Within r2SCAN+rVV10, the (110) surface of inverse perovskite PbSr₃O is found to have a surface energy of 0.83 J/m².
The (0001) surface of Ho2AuZn16 (R3m) was studied in DFT (r2SCAN), where its surface energy equals 1.15 J/m².
The (100) surface of ScPtCu2 (P4/mmm) was studied in DFT (r2SCAN) (remark: perhaps lowered by a distortion), where its surface energy equals 1.35 J/m².
Within r2SCAN+rVV10, the (100) surface of Cs2TaNiSe4 (C2/c) is found to have a surface energy of 0.23 J/m².
The (110) surface of cubic Ga₆Ir₇Sc₄ (Im3̄m) was studied in r2SCAN+rVV10, where its surface energy equals 2.06 J/m².
Within RPBE, the (110) surface of orthorhombic Pd₅BaAs₂ (Immm) is found to have a surface energy of 0.52 J/m².
Within DFT (r2SCAN), the (011̄2) surface of rhombohedral AlRh₄Ge₃ (R3) is found to have a surface energy of 1.43 J/m².
The (001) surface of Pd5PbSb (P4/mmm) was studied in DFT (r2SCAN), where its surface energy equals 1.14 J/m².
The (110) surface of bcc Pd was studied in r2SCAN+rVV10, where its surface energy equals 1.88 J/m². Experimentally, Pd (fcc, Fm-3m) has a mean surface energy of 2.1 J/m².
Within DFT (r2SCAN), the (110) surface of triclinic SnSr₄N₄ (P1̄) (remark: perhaps lowered by a distortion) is found to have a surface energy of 0.82 J/m².
The (032) surface of Tm13In2 (P-1) was studied in DFT (r2SCAN), where its surface energy equals 1.05 J/m².
Within DFT (r2SCAN), the (120) surface of Mg3CdS4 (Pmn21) is found to have a surface energy of 0.58 J/m².
The (102) surface of ZnBeTe2 (I-42d) was studied in r2SCAN+rVV10, where its surface energy equals 0.50 J/m².
Within DFT (r2SCAN), the (110) surface of Ca2BiVO6 (Cmc21) is found to have a surface energy of 0.66 J/m².
Within r2SCAN+rVV10, the (001) surface of triclinic Bi₄Hg₃Sb₂ (P1̄) is found to have a surface energy of 0.42 J/m².
Within r2SCAN+rVV10, the (101̄2) surface of trigonal Cd₂CaSb₂ (P3̄m1) is found to have a surface energy of 0.64 J/m².
The (211) surface of cubic Ir₄YCa (F4̄3m) was studied in DFT (r2SCAN), where its surface energy equals 2.08 J/m².
The (01-15) surface of Sc8CN3 (R-3m) was studied in DFT (r2SCAN), where its surface energy equals 1.52 J/m².
The (111) surface of Hf3Zn3C (Fd-3m) was studied in DFT (r2SCAN), where its surface energy equals 2.00 J/m².
Within r2SCAN+rVV10, the (111) surface of cubic Ru₂HfSc (Fm3̄m) is found to have a surface energy of 2.86 J/m².
Within DFT (r2SCAN), the (111) surface of orthorhombic AlV (Cmmm) is found to have a surface energy of 1.94 J/m².
The (100) surface of triclinic Sn₁₆Cu₁₉ (P1) was studied in DFT (r2SCAN), where its surface energy equals 0.81 J/m².
Within DFT (r2SCAN), the (110) surface of tetragonal SnKTe₂ (I4/mcm) (remark: perhaps lowered by a distortion) is found to have a surface energy of 0.18 J/m².
The (202̄3) surface of hexagonal CuPt₃Y₂ (P6₃/mmc) was studied in DFT (r2SCAN), where its surface energy equals 1.58 J/m².